Calculated properties

compound  symmetry  case  method  calculated band-gap energy [eV]
rhombohedral Co<sub>3</sub>Ni<sub>3</sub>W<sub>2</sub>  R32  biaxial ε<sub>∥</sub> = +1.5%, (0001) plane  DFT (PBEsol)  0.00